crystal, symmetry, case, method, remark, substitution energy [eV]
ilmenite-type MnGeO3, R-3, "germanium-site boron (B_{Ge}), 1-in-8 replacement", GGA-PBEsol, -, -0.55
SnCu4N4, P-43m, "nitrogen-site sulfur (S_{N}), 1-in-16 replacement", DFT-LDA, doubtful: it includes the strain energy of another functional's geometry, -1.75
Ga2SeS, P-6m2, "As substituting for Se, 1 in 8", optB88-vdW, doubtful: it includes the strain energy of another functional's geometry, 1.58
CdMg4O5, I4/m, "cadmium-site boron (B_{Cd}), 1-in-4 replacement", vdW-DF-cx, doubtful: it includes the strain energy of another functional's geometry, 0.90
Al2GaInP4, Pm, "indium-site lead (Pb_{In}), 1-in-4 replacement", PET-OMat-S+D3(BJ) (machine-learned potential), -, 1.33
Ti2HfN3, I4/mmm, "nitrogen-site oxygen (O_{N}) (next to 4 Hf and 2 Ti), 1-in-15 replacement", r²SCAN, -, -1.43
SnGe2Si5, P3m1, "Ga substituting for Ge (next to 1 Ge and 3 Si), 1 in 8", GGA-PBEsol, -, 0.04
Ti2PbBaO6, I4mm, "oxygen-site fluorine (F_{O}) (next to 1 Ti), 1-in-18 replacement", SevenNet-0 (machine-learned potential), -, -0.36
PbSb2O6, P-31m, "Sn substituting for Sb, 1 in 12", r2SCAN+rVV10, -, 0.82
WS2, -, "Cl substituting for S in a sheet, 1 in 24", RPBE, doubtful: it includes the strain energy of another functional's geometry, 1.72
InSb3Te6, -, "tellurium-site bismuth (Bi_{Te}) (site 5 of 6) in a sheet, 1-in-12 replacement", GGA-PBEsol, -, 0.63
C15 Ni2La, Fd-3m, "nickel-site zinc (Zn_{Ni}), 1-in-16 replacement", r²SCAN, doubtful, 0.18
IrTi3Si4, Pm, "silicon-site aluminum (Al_{Si}) (site 1 of 4), 1-in-16 replacement", PET-OMat-S (machine-learned potential), -, 0.57
Re2N, P6_3/mmc, "nitrogen-site carbon (C_{N}), 1-in-8 replacement", GGA-PBE, doubtful: it includes the strain energy of another functional's geometry, -0.35
YAl2, Fd-3m, "Ge substituting for Al, 1 in 16", r²SCAN, -, -0.08
CuPt-ordered In2AsSb, -, "antimony-site silicon (Si_{Sb}), 1-in-7 replacement", r²SCAN, doubtful: it includes the strain energy of another functional's geometry, 1.17
Cd4CsAs3, P4/mmm, "cesium-site barium (Ba_{Cs}), 1-in-4 replacement", r²SCAN, -, -0.38
RhO2, P4_2/mnm, "oxygen-site nitrogen (N_{O}), 1-in-16 replacement", optB88-vdW, doubtful: it includes the strain energy of another functional's geometry, 2.15
SiGe2C, P-4m2, "silicon-site gallium (Ga_{Si}), 1-in-8 replacement", GGA-PBEsol, -, 0.43
Bi2AgIrLu2, R3m, "iridium-site ruthenium (Ru_{Ir}), 1-in-4 replacement", GGA-PBEsol, doubtful: it includes the strain energy of another functional's geometry, 0.79
Al2CdS4, I4_1/amd, "aluminum-site silicon (Si_{Al}), 1-in-8 replacement", GGA-PBEsol, -, 2.40
Mo2SeTe3, P3m1, "selenium-site sulfur (S_{Se}), 1-in-4 replacement", rev-vdW-DF2, -, -0.38
Nb3TaN4, P-6m2, "niobium-site tin (Sn_{Nb}) (site 2 of 2), 1-in-12 replacement", MACE-MPA-0 (machine-learned potential), -, 4.85
SbSeI, Pnma, "selenium-site bismuth (Bi_{Se}), 1-in-8 replacement", MACE-MPA-0+D3(BJ) (machine-learned potential), -, 0.98